* bare a-HfO2 modified by 2:1 Cl-for-O replacement (7.5/nm²), recoil ejection of HfCl4 from the surface, HfCl4 incl. shared ligands, outward surface-normal kick, 2 Hf-Cl, 1 Cl-Hf surface bonds, Hf 1.39 Å below the top atom, 1.19 nm² cell, 0 K: r²SCAN (remark: a learned potential made the glass) mean Bader charge on the bonded Hf neighbors before the kick 2.38 e